We ran transition-state theory on r2SCAN+rVV10 (no better than guessing on published processes) on the initial uptake of MoCl5 after the inhibitor ethanol (100 Pa; a full layer wherever it stays) on pair of bare Mo(110) and, as its reference, amorphous SiO2 with 4.1 OH/nm² (precursor at 10 Pa) (remark: this method missed its lab check on sticking probabilities; first steps on ideal surfaces, not a film's selectivity; one patch of a glass that a learned potential made; the slab has a lower form; this approach missed its lab check on selectivity; uptake on Mo(110) is rough) and found that its log10 of the Mo(110)/SiO2 uptake rate ratio at 250 °C is 1.0.